Calculated properties

formula & symmetry & method & remark & result \\
\hline
V3O5F & Pm, No. 6 & HSE & - & calculated smallest valence-to-conduction band separation at the same k-point 1.09 eV \\
ReO3Cl & P21/c, No. 14 & r2SCAN+rVV10 & - & electron effective mass m_e* at 9° from a 3.5 m₀; effective mass of electrons along the crystallographic b axis 5.9 m₀; electron mass 9° off the ab-plane normal 14 m₀ \\
CuPd4Sc & C2/m, No. 12 & r²SCAN & - & mean atomic volume 15.1 Å³/atom \\
Al3Pd2Ac & P6/mmm, No. 191 & r²SCAN & - & number of 6d electrons per actinium atom in filled states 2.3; Ac 6d-band center vs. E_F (occupied states) -2.44 eV; number of 5f electrons per actinium atom in filled states 0.4; Ac 5f-band center vs. E_F (occupied states) -3.01 eV; number of 4d electrons per palladium atom in filled states 9.3; Pd 4d-band center vs. E_F (occupied states) -3.42 eV \\
RuCr2V3 & P4/mmm, No. 123 & r²SCAN & - & mean imaginary part of the interband dielectric function from 800 to 2500 nm 27 \\
Ir2NdB2 & Fddd, No. 70 & r²SCAN & - & ħω_p 3.89 eV; RMS Fermi velocity 4.56 ×10⁵ m/s; product of resistivity and mean free path 16.2 ×10⁻¹⁶ Ω m²; smallest intraband plasma frequency 3.25 eV; ω_p,max 4.79 eV; ρλ product along the best axis 11.3 ×10⁻¹⁶ Ω m² \\
BaRuB2O6 & R-3, No. 148 & r²SCAN & - & electron band mass 4.80 m₀ \\
Sn2In2S3 & C2/c, No. 15 & r2SCAN+rVV10 & - & mean Bader charge on indium atoms 0.63 e; mean Bader charge on tin atoms 0.94 e; mean Bader charge on sulfur atoms -1.05 e \\
Ti2ZrCrS6 & R3, No. 146 & r²SCAN & - & shear modulus 49.1 GPa; Young's modulus of elasticity 125 GPa; negative ratio of transverse to axial strain 0.27; mass density 3.81 g/cm³; bulk modulus B 88.9 GPa; universal elastic anisotropy (A_U) 0.26 \\
UCa3N4 & P2/c, No. 13 & r²SCAN & - & calculated smallest direct gap including spin–orbit coupling (SOC) 1.44 eV \\
ZnY4S2 & Cmcm, No. 63 & r²SCAN & - & ħω_p 2.45 eV; RMS Fermi velocity 2.65 ×10⁵ m/s; product of resistivity and mean free path 24.1 ×10⁻¹⁶ Ω m²; smallest intraband plasma frequency 1.85 eV; ω_p,max 3.11 eV; ρλ product along the best axis 16.7 ×10⁻¹⁶ Ω m² \\
Sr10Fe10O27 & Pmm2 & r2SCAN+U & - & Sr-4d N(E_F) per eV per Sr atom 0.002; Fe-3d N(E_F) per eV per Fe atom 0.11; O-2p N(E_F) per eV per O atom 0.10 \\
SnCdRb2O4 & I-4, No. 82 & r²SCAN & - & mean Bader charge on rubidium atoms 0.85 e; mean Bader charge on cadmium atoms 1.23 e; mean Bader charge on tin atoms 2.31 e; mean Bader charge on oxygen atoms -1.31 e \\
2H-VS2 & - & r2SCAN+rVV10 shifted to the HSE06 gap & - & n_o(589 nm) 3.57; refractive index for 589 nm light polarised parallel to the c-axis 2.81 \\
Co2YB2C & I4/mmm, No. 139 & r²SCAN & - & fractional change in magnetic moment per fractional change in volume 3.18; bulk modulus B 188 GPa \\
AgIn4Sn4 & I-42m & r²SCAN & metallic, and in good metals electrons carry most of the heat & K/μ 5.79; longitudinal wave speed c_L 2.97 km s⁻¹; shear sound velocity 1.11 km s⁻¹; Debye sound velocity v_D 1.26 km s⁻¹; θ_Debye 125 K; κ_min 0.32 W m⁻¹ K⁻¹ \\
Sn12Ni4Ca & Im-3, No. 204 & r²SCAN & - & mean Bader charge on calcium atoms 1.37 e; mean Bader charge on nickel atoms -0.59 e; mean Bader charge on tin atoms 0.08 e \\
CuAgBa2S2F2 & P-4m2, No. 115 & r²SCAN & - & number of 3p electrons per sulfur atom in filled states 5.1; DOS-weighted average of E − E_VBM over occupied S 3p states -2.90 eV; number of 2p electrons per fluorine atom in filled states 5.7; DOS-weighted average of E − E_VBM over occupied F 2p states -5.15 eV \\
Al5CuPd4 & P4/mmm, No. 123 & r²SCAN & - & intensity reflection coefficient at 450 nm 43 %; intensity reflection coefficient at 550 nm 37 %; intensity reflection coefficient at 633 nm 67 %; intensity reflection coefficient at 650 nm 70 % \\
ZrSiS & P4/nmm, No. 129 & r²SCAN & - & mean imaginary part of the interband dielectric function from 800 to 2500 nm 11 \\
C23H32O6 & P1, No. 1 & r2SCAN+rVV10 shifted to the HSE06 gap & - & principal refractive index at 589 nm (axis inclined 40° to c) 1.58; n(589 nm) at 13° from the a axis 1.65; index of refraction at 589 nm along a principal axis tilted 36° from b 1.80 \\
SnAl4Ru5 & P4/mmm, No. 123 & r²SCAN & - & mean imaginary part of the interband dielectric function from 800 to 2500 nm 5.0 \\
SnPtNb14 & Cmmm, No. 65 & r²SCAN & - & calculated E_gap with SO coupling 0.00 eV \\
Ru2Sb2O7 & Fd-3m, No. 227 & r²SCAN & - & electron density-of-states effective mass 5.4 m₀; N_C (300 K) 3.2e+20 per cm³; E_CB2 − E_CB1 0.06 eV; valence-band hole effective mass 2.6 m₀; hole density-of-states effective mass 10 m₀; VB effective density of states at 300 K 8.3e+20 per cm³ \\